We ran HSE06 ΔSCF on r2SCAN+rVV10 geometries on a surface Cl atom (bonded to Hf of the adsorbate; 2.5 Å above the adsorbate-free surface's top heavy atom) beside reacted Hf(MeCp)2Me(OMe) (split into C13H17ClHfO (with Cl from the slab, with no bond to the surface) and CH3 (on Si)) on Cl-covered Si(100)-p(2×1) with all dimers doubly occupied (one Cl per dimer Si) (surface coverage 0.42 nm⁻²) (remark: its lab check passed, but had no case like this; other products may be lower) and found that its Cl 2p3/2 core ionization energy (relative to the vacuum level of the surface with no adsorbate, calibrated using one experimental peak) is 203.13 eV. When a Cl atom (bonded to Al, and to Hf of the surface) of intact adsorbed AlMe2Cl on amorphous HfO2 with 6.7 F per nm² (coverage 0.84 per nm²) is calculated with r2SCAN ΔSCF on r2SCAN+rVV10 geometries (remark: its lab check passed, but had no case like this; one small patch, and a learned potential made the glass; the surface is metastable, as it has a lower form), the Cl 2p3/2 core ionization energy (relative to the vacuum level of the surface with no adsorbate, calibrated using one experimental peak) is 204.70 eV. We ran PBEsol ΔSCF on r2SCAN+rVV10 geometries on a Cl atom (in Cl3Si; bonded to Si; Cl-Si 2.02 Å; one of 2 alike) of the adsorbed product of the step Si2Cl6 → SiCl3* + SiCl3* (SiCl3 = trichlorosilyl) on clean AlN(10-10) slab (surface coverage 1.08 nm⁻²) (remark: its lab check passed, but had no case like this; the product may have lower forms) and found that its Cl 2p3/2 core ionization energy (relative to the vacuum level of the surface with no adsorbate, calibrated using one experimental peak) is 205.10 eV. We ran PBEsol ΔSCF on r2SCAN+rVV10 geometries on a Cl atom (bonded to Si; one of 2 alike) of intact adsorbed SiHCl3 on amorphous Al2O3 with 7.2 F per nm² (coverage 0.90 per nm²) (remark: its lab check passed, but had no case like this; one small patch, and a learned potential made the glass; the surface is metastable, as it has a lower form; at best metastable, as a reacted form is lower) and found that its Cl 2p3/2 core ionization energy (relative to the vacuum level of the surface with no adsorbate, calibrated using one experimental peak) is 206.48 eV.